r²SCAN run on amorphous InGaZnO4 quenched at 270 K/ps, O atom (bonded to 1 In and 2 Ga; 3.05 Å from the defect) at an O vacancy holding one H (charge -1; as H on metal; the missing O was bonded to 1 In and 2 Ga; nearest metals Ga at 1.7 Å, Ga at 1.8 Å, In at 2.5 Å, Ga at 3.4 Å and Zn at 3.4 Å) (remark: such values missed their lab check; a learned potential made the glass; metals trap two of the electrons, and in HSE06 such forms are almost never as stable as charge +1; includes a lasting rearrangement of the glass) finished: quadrupole coupling C_Q of ¹⁷O = 5.14 MHz, field-gradient asymmetry η = 0.40
HSE06 on r2SCAN geometries run on amorphous InZnO_x (In/Zn = 5/1), O atom (bonded to 4 In and 1 Zn; 3.44 Å from the defect) at an O vacancy holding two H (charge +2; as one H on metal and a hydroxyl; the missing O was bonded to 4 In and 1 Zn; nearest metals Zn at 2.0 Å, In at 2.3 Å, In at 2.6 Å, In at 2.7 Å and In at 2.8 Å) (remark: such values missed their lab check; a learned potential made the glass) finished: quadrupole coupling C_Q of ¹⁷O = -2.13 MHz
LAK on r2SCAN geometries run on non-crystalline Ga2O3, O atom (bonded to 3 Ga; 3.03 Å from the defect) at an O vacancy holding one H (charge +1; as H on metal; the missing O was bonded to 3 Ga; nearest metals Ga at 1.8 Å, Ga at 2.0 Å, Ga at 2.3 Å, Ga at 3.1 Å and Ga at 3.2 Å) (remark: such values missed their lab check; a learned potential made the glass) finished: quadrupole coupling C_Q of ¹⁷O = 5.32 MHz
LAK on r2SCAN geometries run on In-Ga-Zn oxide (amorphous, 5:1:3 metal atomic ratio), O atom (bonded to 2 In and 2 Zn; 2.60 Å from the defect) at interstitial H (charge -1; as a hydroxyl; nearest metals Zn at 2.3 Å, Zn at 2.6 Å, Zn at 2.6 Å, In at 2.7 Å and Ga at 3.0 Å) (remark: such values missed their lab check; a learned potential made the glass; it may ionize in a larger cell; metals trap two of the electrons, and in HSE06 such forms are almost never as stable as charge +1) finished: quadrupole coupling C_Q of ¹⁷O = 1.44 MHz
r²SCAN run on In-Ga-Zn oxide (amorphous, 1:1:4 metal atomic ratio), O atom (bonded to 4 Zn at 1.92 to 2.03 Å), defect-free quenched configuration #1 (remark: such values missed their lab check; a learned potential made the glass) finished: quadrupole coupling C_Q of ¹⁷O = -2.15 MHz, field-gradient asymmetry η = 0.34
r²SCAN run on In-Ga-Zn oxide (amorphous, 4:1:1 metal atomic ratio), O atom (bonded to 1 In and 2 Zn at 1.82 to 2.06 Å), defect-free quenched configuration #2 (remark: such values missed their lab check; a learned potential made the glass) finished: quadrupole coupling C_Q of ¹⁷O = 3.75 MHz, field-gradient asymmetry η = 0.50
HSE06 on r2SCAN geometries run on amorphous InZnO_x (In/Zn = 2/1), O atom (bonded to 2 In and 2 Zn; 2.78 Å from the defect) at interstitial H (charge -1; as a hydroxyl; nearest metals Zn at 2.3 Å, Zn at 2.5 Å, In at 2.7 Å, In at 2.9 Å and In at 2.9 Å) (remark: such values missed their lab check; a learned potential made the glass; it may ionize in a larger cell; metals trap two of the electrons, and in HSE06 such forms are almost never as stable as charge +1; includes a lasting rearrangement of the glass) finished: quadrupole coupling C_Q of ¹⁷O = -1.17 MHz
r²SCAN run on amorphous InZnO_x (In/Zn = 1/1), O atom (bonded to 3 In; 3.23 Å from the defect) at an O vacancy holding two H (charge 0; as two H on metals; the missing O was bonded to 2 In and 1 Zn; nearest metals Zn at 1.9 Å, In at 2.0 Å, In at 2.1 Å, In at 3.1 Å and In at 3.4 Å) (remark: such values missed their lab check; a learned potential made the glass; includes a lasting rearrangement of the glass) finished: quadrupole coupling C_Q of ¹⁷O = 5.45 MHz, field-gradient asymmetry η = 0.39
r²SCAN run on In-Ga-Zn oxide (amorphous, 4:2:3 metal atomic ratio), O atom (bonded to 2 In, 1 Ga and 1 Zn; 2.50 Å from the defect) at an O vacancy holding one H (charge -1; as H on metal; the missing O was bonded to 3 In and 1 Zn; nearest metals In at 2.2 Å, In at 2.2 Å, Zn at 2.3 Å, In at 2.3 Å and Ga at 3.2 Å) (remark: such values missed their lab check; a learned potential made the glass; it may ionize in a larger cell; metals trap two of the electrons, and in HSE06 such forms are almost never as stable as charge +1) finished: quadrupole coupling C_Q of ¹⁷O = -2.51 MHz, field-gradient asymmetry η = 0.86
r²SCAN run on In-Ga-Zn oxide (amorphous, 1:2:1 metal atomic ratio), O atom (bonded to 1 In and 2 Ga; 3.19 Å from the defect) at an O vacancy holding two H (charge +2; as one H on metal and a hydroxyl; the missing O was bonded to 1 In, 2 Ga and 1 Zn; nearest metals Zn at 1.8 Å, In at 2.0 Å, Ga at 2.4 Å, Ga at 2.8 Å and Ga at 3.2 Å) (remark: such values missed their lab check; a learned potential made the glass; includes a lasting rearrangement of the glass) finished: quadrupole coupling C_Q of ¹⁷O = 5.42 MHz, field-gradient asymmetry η = 0.64
LAK on r2SCAN geometries run on non-crystalline In2O3, O atom (bonded to 3 In; 2.52 Å from the defect) at interstitial H (charge -1; as a hydroxyl; nearest metals In at 2.2 Å, In at 2.4 Å, In at 2.5 Å, In at 3.0 Å and In at 3.4 Å) (remark: such values missed their lab check; a learned potential made the glass; it may ionize in a larger cell; metals trap two of the electrons, and in HSE06 such forms are almost never as stable as charge +1) finished: quadrupole coupling C_Q of ¹⁷O = 3.88 MHz
LAK on r2SCAN geometries run on amorphous GaZnO_x (Ga/Zn = 1/5), O atom (bonded to 1 Ga and 2 Zn; 2.75 Å from the defect) at interstitial H (charge -1; as a hydroxyl; nearest metals Zn at 2.4 Å, Zn at 2.4 Å, Zn at 2.6 Å, Zn at 2.6 Å and Zn at 3.3 Å) (remark: such values missed their lab check; a learned potential made the glass; it may ionize in a larger cell; metals trap two of the electrons, and in HSE06 such forms are almost never as stable as charge +1; includes a lasting rearrangement of the glass) finished: quadrupole coupling C_Q of ¹⁷O = 3.73 MHz
HSE06 on r2SCAN geometries run on amorphous In-Ga-Zn oxide (In:Ga:Zn = 1:1:2), O atom (neighbours Ga at 1.91 Å (which has 3 O), Zn at 2.11 Å (4 O), In at 2.12 Å (5 O), In at 2.31 Å (6 O); 2.36 Å from the defect) at an O vacancy (charge 0; the missing O was bonded to 1 In, 1 Ga and 1 Zn; nearest metals Ga at 1.4 Å, In at 1.8 Å, Zn at 2.4 Å, Zn at 3.2 Å and Zn at 3.3 Å) (remark: such values missed their lab check; a learned potential made the glass; the sign means little, as η is near 1) finished: quadrupole coupling C_Q of ¹⁷O = 3.30 MHz, field-gradient asymmetry η = 0.95
LAK on r2SCAN geometries run on In-Ga-Zn oxide (amorphous, 2:1:2 metal atomic ratio), O atom (bonded to 2 In, 1 Ga and 1 Zn; 3.78 Å from the defect) at an O vacancy holding two H (charge +2; as one H on metal and a hydroxyl; the missing O was bonded to 1 In, 1 Ga and 2 Zn; nearest metals Zn at 1.8 Å, Zn at 2.0 Å, Ga at 2.2 Å, In at 2.9 Å and Zn at 3.3 Å) (remark: such values missed their lab check; a learned potential made the glass; the sign means little, as η is near 1) finished: quadrupole coupling C_Q of ¹⁷O = -3.02 MHz
HSE06 on r2SCAN geometries run on In-Ga-Zn oxide (amorphous, 1:3:6 metal atomic ratio), O atom (bonded to 1 In, 1 Ga and 1 Zn; 2.75 Å from the defect) at an O vacancy holding two H (charge +2; as one H on metal and a hydroxyl; the missing O was bonded to 1 In, 1 Ga and 2 Zn; nearest metals Ga at 1.9 Å, Zn at 2.0 Å, Zn at 2.2 Å, In at 3.1 Å and Ga at 3.5 Å) (remark: such values missed their lab check; a learned potential made the glass) finished: quadrupole coupling C_Q of ¹⁷O = 4.44 MHz
LAK on r2SCAN geometries run on amorphous InZnO_x (In/Zn = 1/3), O atom (bonded to 1 In and 2 Zn at 1.87 to 2.01 Å), defect-free quenched configuration #1 (remark: such values missed their lab check; a learned potential made the glass) finished: quadrupole coupling C_Q of ¹⁷O = 4.78 MHz
HSE06 on r2SCAN geometries run on amorphous In-Ga-Zn oxide (In:Ga:Zn = 5:1:6), O atom (bonded to 3 In and 1 Zn; 3.84 Å from the defect) at an O vacancy holding one H (charge -1; as H on metal; the missing O was bonded to 1 In, 1 Ga and 2 Zn; nearest metals Zn at 1.9 Å, Ga at 1.9 Å, In at 2.2 Å, Zn at 2.3 Å and Zn at 3.4 Å) (remark: such values missed their lab check; a learned potential made the glass; it may ionize in a larger cell; metals trap two of the electrons, and in HSE06 such forms are almost never as stable as charge +1) finished: quadrupole coupling C_Q of ¹⁷O = -3.71 MHz
r²SCAN run on amorphous In-Ga oxide (In:Ga = 3:1), O atom (bonded to 4 In; 3.49 Å from the defect) at interstitial H (charge -1; as H on metal; nearest metals In at 1.8 Å, In at 2.1 Å, In at 3.1 Å, In at 3.5 Å and In at 3.7 Å) (remark: such values missed their lab check; a learned potential made the glass; usually not the lowest form at this charge) finished: quadrupole coupling C_Q of ¹⁷O = 1.60 MHz, field-gradient asymmetry η = 0.87